The reaction Si2H6(g) → Si2H5* + H* (dissociative adsorption) at the two atoms of one dimer (bare Si and bare Si) on clean Si(001)-2×1, with one P atom just under the site (2.36 nm² cell) was studied in transition-state theory on rev-vdW-DF2//r2SCAN+rVV10 (remark: r2SCAN+rVV10 missed its lab check on barriers), where its log₁₀ of the first-order rate constant for reaction from the adsorbed state, in s⁻¹, at 800 °C equals 10.6 and its log₁₀ of the first-order rate constant for reaction from the adsorbed state, in s⁻¹, at 1000 °C equals 10.9.

Within BEEF-vdW on rev-vdW-DF2 geometries, an ordered monolayer of the thiol C6H5F9S (R-SH → RS* + ½ H2, R = 1H,1H,2H,2H-perfluorohexyl) on bare Mo(110) substrate (3.58 molecules per nm², 1 per cell) (remark: not checked against measurements) is found to have an energy of reaction per attached molecule starting from the unfunctionalised substrate and the gas (negative if downhill) of -2.62 eV and a WF of the uncoated surface of 4.79 eV.

hydrogen interstitial (H_i) in a-In-Ga-Zn-O with In:Ga:Zn = 2:3:1 (charge -1, as a hydroxyl whose O is bonded to Ga at 1.90 Å, In at 2.22 Å, In at 2.54 Å, with the next O 2.2 Å from H) was studied in r2SCAN meta-GGA (remark: a learned potential made the glass; this method's wavenumbers just missed their lab check), where its calculated harmonic O-H stretch frequency equals 3557 cm-1, its O–H distance equals 0.977 Å and its net atomic charge of H from Bader analysis equals 0.60 e.

[Hg(NH3)(OH)(H2O)2]⁺ dissolved in water (distorted seesaw, singlet) was studied in B3LYP-D4/C-PCM with no outer waters, where its Hg–N(NH3) distance equals 2.101 Å, its bond length R(Hg–OH) equals 2.011 Å, its shortest Hg–OH2 bond length equals 2.744 Å and its Hg–H2O bond length (max) equals 2.751 Å.

Within HSE06 + transition-state theory with r2SCAN prefactors, H_i in a-In-Zn-O (In:Zn = 1:5) (150-atom sample no. 2) (remark: a learned potential made the glass; the activation energy is too high, to judge by measurements) is found to have an activation energy of the defect's diffusivity at charge +1, 100 to 400 °C of 1.24 eV and a log₁₀(D₀ / cm² s⁻¹) for charge state +1, 100–400 °C of -1.3.

A surface Hf atom (bonded to 6 O, and to O of the adsorbate; 1.8 Å below the adsorbate-free surface's top heavy atom; one of 2 alike) beside reacted acetic acid (split into C2H3O2 (on Hf) and H (on O)) on HfO2(-111) (monoclinic, hydroxylated, 2.3 terminal OH nm⁻² + 2.3 bridging OH nm⁻²) (coverage 0.76 per nm²) was studied in PBEsol ΔSCF on r2SCAN+rVV10 geometries (remark: its lab check passed, but had no case like this; other products may be lower; less sure for a transition metal in a compound), where its Hf 4f7/2 binding energy shift relative to the substrate peak equals 0.12 eV.

Within r2SCAN+rVV10, the etch step (*Ge)(*GeH)(*Si)SiF + HF(g) + H2O(g) → (*GeH)(*Si)SiF2 + *GeH + H2O(g) (HF breaking the Si-Ge back bond, with H2O as the proton's relay) on H/Si0.5Ge0.5(100)-(2×1) at a coverage of one H on each dimer atom (at the Si that starts bonded to F at 1.61, Si at 2.36, Ge at 2.39 and Ge at 2.46 Å, whose 2.39 Å bond breaks, 1.22 nm² cell) (remark: not checked against measurements; one random arrangement of the alloy) is found to have a total adsorption energy of the two co-adsorbed reactants (negative for exothermic adsorption) of -0.92 eV, a ΣE(isolated products) − ΣE(isolated reactants) of -0.71 eV, a reaction energy from separated reactants to adsorbed products of -1.07 eV and a desorption energy E_des of the volatile product of 0.37 eV.

Within r2SCAN ΔSCF on r2SCAN+rVV10 geometries, an S atom (bonded to H and C, and to Cu of the surface) of intact adsorbed BuSH on adsorbate-free Cu(111) (coverage 1.14 per nm²) (remark: not checked against measurements) is found to have a core-level S 2p3/2 binding-energy shift (relative to S bonded to H and C in gaseous BuSH, after adding the adsorbate-free surface's work function) of -0.56 eV, an initial-state part of the S 2p3/2 shift (relative to S bonded to H and C in gaseous BuSH, after adding the adsorbate-free surface's work function) of 2.26 eV and a final-state (screening) part of the S 2p3/2 shift (relative to S bonded to H and C in gaseous BuSH, after adding the adsorbate-free surface's work function) of -2.82 eV.